First-principles data

According to LAK + a wind-force scattering model, the hop of a single In impurity into an adjacent Ru vacancy in hexagonal Ru (#194) (2.7 Å hop along (1, 1, 0) in fractional coordinates) (remark: the same calculation in r2SCAN missed its lab check; its sign is often wrong in transition metals) has an electron-wind coefficient K = Z*_wind ρ for current along the jump (negative for a push along the electron flow) of 59 μΩ·cm.
According to LAK + a wind-force scattering model, the jump of one solute In atom into a neighboring W vacancy in W (Im-3m) (2.74 Å jump with fractional vector 0.5, 0.5, 0.5) (remark: the same calculation in r2SCAN missed its lab check; the calculated sign isn't robust; its sign is often wrong in transition metals) has an electron-wind coefficient K = Z*_wind ρ for current along the jump (negative for a push along the electron flow) of 7 μΩ·cm.
At the PBEsol + a wind-force scattering model level, the hop of a single Pt impurity into an adjacent Rh vacancy in cubic Rh (#225) (2.69 Å hop along (0, 0.5, 0.5) in fractional coordinates) (remark: the same calculation in r2SCAN missed its lab check; the calculated sign isn't robust; its sign is often wrong in transition metals) shows an electron-wind coefficient K = Z*_wind ρ for current along the jump (negative for a push along the electron flow) of -17 μΩ·cm.
According to RPBE + a wind-force scattering model, the hop of a single Ag impurity into an adjacent Au vacancy in cubic Au (#225) (2.92 Å hop along (0, 0.5, 0.5) in fractional coordinates) (remark: the same calculation in r2SCAN missed its lab check; the calculated sign isn't robust) has an electron-wind coefficient K = Z*_wind ρ for current along the jump (negative for a push along the electron flow) of -16 μΩ·cm.
According to RPBE + a wind-force scattering model, the exchange of a host Si atom with a neighboring Si vacancy in orthorhombic PdSi (#62) (3.61 Å hop along (0.15, -0.5, -0.5) in fractional coordinates) (remark: the same calculation in r2SCAN missed its lab check; its sign is often wrong in transition metals) has an electron-wind coefficient K = Z*_wind ρ for current along the jump (negative for a push along the electron flow) of -127 μΩ·cm.
At the r²SCAN + a wind-force scattering model level, the hop of a single In impurity into an adjacent Ta vacancy in cubic Ta (#229) (2.86 Å hop along (0.5, 0.5, 0.5) in fractional coordinates) (remark: this method missed its lab check; its sign is often wrong in transition metals) shows an electron-wind coefficient K = Z*_wind ρ for current along the jump (negative for a push along the electron flow) of 82 μΩ·cm.
According to r²SCAN + a wind-force scattering model, the hop of a single Ti impurity into an adjacent Mo vacancy in cubic Mo (#229) (2.73 Å hop along (0.5, 0.5, 0.5) in fractional coordinates) (remark: this method missed its lab check; its sign is often wrong in transition metals) has an electron-wind coefficient K = Z*_wind ρ for current along the jump (negative for a push along the electron flow) of 61 μΩ·cm.
At the LAK + a wind-force scattering model level, the jump of one solute Ti atom into a neighboring Ir vacancy in Ir (Fm-3m) (2.72 Å jump with fractional vector 0, 0.5, 0.5) (remark: the same calculation in r2SCAN missed its lab check; its sign is often wrong in transition metals) shows an electron-wind coefficient K = Z*_wind ρ for current along the jump (negative for a push along the electron flow) of 92 μΩ·cm.
At the PBEsol + a wind-force scattering model level, the jump of one host Al atom into a neighboring Al vacancy in NiAl (Pm-3m) (2.86 Å jump with fractional vector 1, 0, 0) (remark: the same calculation in r2SCAN missed its lab check; the calculated sign isn't robust; its sign is often wrong in transition metals) shows an electron-wind coefficient K = Z*_wind ρ for current along the jump (negative for a push along the electron flow) of 22 μΩ·cm.
At the LAK + a wind-force scattering model level, the hop of a single Rh impurity into an adjacent Ag vacancy in cubic Ag (#225) (2.9 Å hop along (0, 0.5, 0.5) in fractional coordinates) (remark: the same calculation in r2SCAN missed its lab check) shows an electron-wind coefficient K = Z*_wind ρ for current along the jump (negative for a push along the electron flow) of -320 μΩ·cm.
At the RPBE + a wind-force scattering model level, the hop of a single W impurity into an adjacent Cu vacancy in cubic Cu (#225) (2.53 Å hop along (0, 0.5, 0.5) in fractional coordinates) (remark: the same calculation in r2SCAN missed its lab check) shows an electron-wind coefficient K = Z*_wind ρ for current along the jump (negative for a push along the electron flow) of -1023 μΩ·cm.
At the PBEsol + a wind-force scattering model level, the exchange of a host W atom with a neighboring W vacancy in tetragonal WSi2 (#139) (3.21 Å hop along (0, -1, 0) in fractional coordinates) (remark: the same calculation in r2SCAN missed its lab check; the scattering model may not suit this case; its sign is often wrong in transition metals) shows an electron-wind coefficient K = Z*_wind ρ for current along the jump (negative for a push along the electron flow) of -2629 μΩ·cm.